* a-Si3N4 slab terminated by NH2 (4.3 nm⁻²) and NH (4.3 nm⁻²), reaction N-H* + HfCl4 → N-HfCl3* + HCl at a full inhibitor layer of trichloro(propyl)silane (bound by Si(nPr)Cl3 + H* → SiC3H7Cl2* + HCl; 2.6 per nm²), less one molecule per cell,, in-plane cell area 1.16 nm², pressure of the gas 10 Pa: transition-state theory on HSE06-D3(BJ)//r2SCAN+rVV10 (remark: not checked against measurements; an unconfirmed saddle; its edge-sharing tetrahedra may be unusually reactive; one patch of a glass that a learned potential made; the slab has a lower form; with estimated vibrations) log10[k(250 °C)/s⁻¹] for the adsorbed precursor state reacting -1.3
* W (110), bare, reaction [C2H3O2]* + Zr(NMe2)4 → NMe2* + [C2H3O2]Zr(NMe2)3* (Zr(NMe2)4 = tetrakis(dimethylamido)zirconium) at a full inhibitor layer of acetic acid (bound by AcOH → C2H3O2* + ½ H2; 7.4 per nm²), less one molecule per cell,, in-plane cell area 1.48 nm², pressure of the gas 10 Pa: transition-state theory on rev-vdW-DF2//r2SCAN+rVV10 (remark: not checked against measurements; from a constrained structure, not a true saddle; with estimated vibrations) log10[k(250 °C)/s⁻¹] for the adsorbed precursor state reacting -41.5
* amorphous Al2O3 surface with an OH density of 7.2 nm⁻², reaction AlMe3 → AlMe2* + Me* (AlMe3 = trimethylaluminium) at a full inhibitor layer of acetic acid (bound by AcOH + OH* → C2H3O2* + H2O; 5.4 per nm²), less one molecule per cell,, in-plane cell area 1.11 nm², pressure of the gas 10 Pa: transition-state theory on ωB97M-V//r2SCAN+rVV10 (remark: not checked against measurements; from a constrained structure, not a true saddle; one patch of a glass that a learned potential made; the reference layer relaxed to a lower form; the slab has a lower form; with estimated vibrations) log10[k(250 °C)/s⁻¹] for the adsorbed precursor state reacting -11.7
* amorphous HfO2 surface with an OH density of 6.7 nm⁻², reaction O-H* + Ru(tmm)(CO)3 → O-Ru(CO)3(tmm·H)* (Ru(tmm)(CO)3 = tricarbonyl(trimethylenemethane)ruthenium) at a full inhibitor layer of bis(dimethylamino)dimethylsilane (bound by SiMe2(NMe2)2 + H* → SiC4H12N* + C2H7N; 1.7 per nm²), in-plane cell area 1.19 nm², pressure of the gas 10 Pa: transition-state theory on ωB97M-V//r2SCAN+rVV10 (remark: not checked against measurements; one patch of a glass that a learned potential made; with estimated vibrations) log10[k(250 °C)/s⁻¹] for the adsorbed precursor state reacting -9.9
* methylated amorphous SiO2 (a model of SiOCH), with 2.8 Si-CH3 and 1.4 OH per nm², reaction O-[C5H13O2Si]* + MoO2Cl2 → O-MoO2Cl* + [C5H13O2Si]Cl at a full inhibitor layer of trimethoxy(propyl)silane (bound by Si(nPr)(OMe)3 + H* → SiC5H13O2* + CH4O; 0.7 per nm²), 1.45 nm² cell, gas at 10 Pa: transition-state theory on ωB97M-V//r2SCAN+rVV10 (remark: not checked against measurements; one patch of a glass that a learned potential made; the slab may have a lower form; with estimated vibrations) log10[k(400 °C)/s⁻¹] for the adsorbed precursor state reacting 3.3
* Ru (0001), bare, reaction Ru(tmm)(CO)3 → Ru(tmm)(CO)3* (between the inhibitors; Ru(tmm)(CO)3 = tricarbonyl(trimethylenemethane)ruthenium) at a full inhibitor layer of thiophene (bound by thiophene → C4H4S*; 2.5 per nm²), less one molecule per cell,, in-plane cell area 1.57 nm², pressure of the gas 10 Pa: transition-state theory on optB88-vdW//r2SCAN+rVV10 (remark: not checked against measurements; from a constrained structure, not a true saddle; the top may be a constrained point on the way into the layer; with estimated vibrations) log10[k(250 °C)/s⁻¹] for the adsorbed precursor state reacting 8.8
* bare (100) face of TiN, reaction [C4H9S]* + MoOCl4 → Cl* + [C4H9S]MoOCl3* at a full inhibitor layer of butanethiol (bound by BuSH → C4H9S* + ½ H2; 5.6 per nm²), less one molecule per cell,, in-plane cell area 1.78 nm², pressure of the gas 10 Pa: transition-state theory on optB88-vdW//r2SCAN+rVV10 (remark: not checked against measurements; from a constrained structure, not a true saddle; the adsorbed precursor is ionized, so this holds only at about one per cell; the reference layer relaxed to a lower form; the top may be a constrained point on the way into the layer; with estimated vibrations) log10[k(400 °C)/s⁻¹] for the adsorbed precursor state reacting 7.7
* amorphous TiO2 surface with an OH density of 4.1 nm⁻², reaction O-[C3H9Si]* + HfCl4 → O-HfCl3* + [C3H9Si]Cl at a full inhibitor layer of (dimethylamino)trimethylsilane (bound by SiMe3(NMe2) + H* → SiC3H9* + C2H7N; 3.4 per nm²), less one molecule per cell,, in-plane cell area 1.46 nm², pressure of the gas 10 Pa: transition-state theory on rev-vdW-DF2//r2SCAN+rVV10 (remark: not checked against measurements; one patch of a glass that a learned potential made; with estimated vibrations) log10[k(250 °C)/s⁻¹] for the adsorbed precursor state reacting -2.1
* Mo (110), bare, reaction Mo(NtBu)2(NMe2)2 → Mo(NtBu)(NMe2)2* + NtBu* (Mo(NtBu)2(NMe2)2 = bis(tert-butylimido)bis(dimethylamido)molybdenum) at a full inhibitor layer of trimethoxy(propyl)silane (bound by Si(nPr)(OMe)3 → SiC5H13O2* + CH2O* + ½ H2; 2.0 per nm²), in-plane cell area 1.54 nm², pressure of the gas 10 Pa: transition-state theory on optB88-vdW//r2SCAN+rVV10 (remark: not checked against measurements; from a constrained structure, not a true saddle; its electronic state is in doubt; with estimated vibrations) log10[k(250 °C)/s⁻¹] for the adsorbed precursor state reacting -55.8
* bare C54-TiSi2(001), reaction [C5H4N]* + HfCl4 → Cl* + [C5H4N]HfCl3* at a full inhibitor layer of pyridine (bound by pyridine → C5H4N* + H*; 3.8 per nm²), less one molecule per cell,, 1.57 nm² cell, gas at 10 Pa: transition-state theory on optB88-vdW//r2SCAN+rVV10 (remark: not checked against measurements; from a constrained structure, not a true saddle; the slab has a lower form; the top may be a constrained point on the way into the layer; with estimated vibrations) log10[k(250 °C)/s⁻¹] for the adsorbed precursor state reacting 3.3
* Cu (111), bare, reaction Hf(NMe2)4 → Hf(NMe2)3* + NMe2* (Hf(NMe2)4 = tetrakis(dimethylamido)hafnium) at a full inhibitor layer of methanesulfonic acid (bound by MeSO3H → CH3SO3* + ½ H2; 5.4 per nm²), in-plane cell area 1.48 nm², pressure of the gas 10 Pa: transition-state theory on optB88-vdW//r2SCAN+rVV10 (remark: not checked against measurements; a lower path may exist; the inhibitors move aside, over an unknown barrier; the reference layer relaxed to a lower form; with estimated vibrations) log10[k(250 °C)/s⁻¹] for the adsorbed precursor state reacting -7.9
* Co (0001), bare, reaction Ru(tmm)(CO)3 → C7H5O3Ru* + H* (by C-H scission; Ru(tmm)(CO)3 = tricarbonyl(trimethylenemethane)ruthenium) at a full inhibitor layer of (dimethylamino)trimethylsilane (bound by SiMe3(NMe2) → SiC5H14N* + ½ H2; 2.0 per nm²), in-plane cell area 1.47 nm², pressure of the gas 10 Pa: transition-state theory on rev-vdW-DF2//r2SCAN+rVV10 (remark: not checked against measurements; from a constrained structure, not a true saddle; the inhibitors move aside, over an unknown barrier; the top may be a constrained point on the way into the layer; with estimated vibrations) log10[k(250 °C)/s⁻¹] for the adsorbed precursor state reacting 5.2
* amorphous MoO3 with 4.1 OH per nm² (a model of molybdenum's native oxide), reaction HfCp2Me2 → Hf(C5H5)2Me* + Me* (HfCp2Me2 = bis(cyclopentadienyl)dimethylhafnium), 1.46 nm² cell, gas at 10 Pa: transition-state theory on rev-vdW-DF2//r2SCAN+rVV10 (remark: this method missed its lab check on sticking probabilities; an upper limit; from a constrained structure, not a true saddle; one patch of a glass that a learned potential made; with estimated vibrations) log10[k(250 °C)/s⁻¹] for the adsorbed precursor state reacting 3.2